DFT results

niobium ditelluride, niobium-site iron in a sheet, site fraction 1/12; r²SCAN+rVV10 (remark: doubtful: the cells may be in different spin or electronic states, so their differences needn't come from the stated change); work function: 5.05 eV
AlIn2N4Sc(11-20) surface (space group #160), film 6.3 angstroms in thickness; vdW-DF3-opt2; work function: 4.83 eV
Ba2Ca3Ag2 (space group C2/m), (110) surface, 12.6 Å film; DFT-LDA; work function: 2.77 eV
BBi2Sc4(001) surface (space group #139), film 7.5 angstroms in thickness; r²SCAN+SOC; work function: 2.87 eV
FeGeHf(001) surface (space group #129), film 18.7 angstroms in thickness; DFT-LDA; work function: 3.70 eV
Au2InSb(11-20) surface (space group #187), film 4.3 angstroms in thickness; HSE06 hybrid DFT (remark: doubtful); work function: 4.45 eV
MoS3SeW, sulfur-site arsenic (site 2 of 3) in a sheet, 8.33% As-doped; r2SCAN meta-GGA (remark: doubtful); work function: 5.64 eV
Ga2PdSc3(101) surface (space group #123), film 9.4 angstroms in thickness; DFT (PBEsol); work function: 3.64 eV
OSc2Zr(11-20) surface (space group #194), film 7.9 angstroms in thickness; DFT-LDA; work function: 3.29 eV
LaRhSi2(001) surface (space group #63), film 8.4 angstroms in thickness; HSE06 hybrid DFT; work function: 3.93 eV
full-Heusler AlAu2Sc(110) surface, film 11.5 angstroms in thickness; DFT (PBEsol); work function: 4.05 eV
Ga2OSc4, (100)-oriented film, thickness ≈ 8 Å, indices referred to the ordered cell, Al substituted for the outermost Sc; r2SCAN meta-GGA; work function: 3.76 eV
CuHfPt2, (100)-oriented film, t_film ≈ 8 Å, surface ∥ parent {110}_tet, Ag replacing the outermost Cu; HSE06 hybrid DFT; work function: 4.52 eV
Ti6CBi2 (space group I4/mmm), (101) surface, 19.4 Å film; WC; work function: 3.59 eV
As2HfNi7(100) surface (space group #139), film 3.7 angstroms in thickness; HSE06 hybrid DFT; work function: 4.35 eV
BaAg2Ge2 (space group I4/mmm), (100) surface, 6.8 Å film; r²SCAN+SOC; work function: 3.65 eV
NbS2 (space group P-6m2), sheet, 1 layer; DFT-LDA; work function: 6.30 eV
IrRhW2(110) surface (space group #123), film 3.9 angstroms in thickness; r2SCAN meta-GGA; work function: 4.54 eV
CuTaZn2(110) surface (space group #99), film 4.0 angstroms in thickness; mBEEF; work function: 4.14 eV
BiCdSb(11-20) surface (space group #156), film 8.5 angstroms in thickness; HSE06 hybrid DFT; work function: 4.22 eV
Ta3Cu2Al3 (space group P3m1), (11-20) surface, 6.5 Å film; DFT (PBEsol); work function: 4.42 eV
BTeZr2(11-20) surface (space group #194), film 3.6 angstroms in thickness; HSE06 hybrid DFT; work function: 4.30 eV
Cu3Pt(11-20) surface (space group #166), film 5.3 angstroms in thickness; DFT (PBEsol); work function: 4.76 eV
In3Ru(100) surface (space group #136), film 17.5 angstroms in thickness; vdW-DF2; work function: 3.98 eV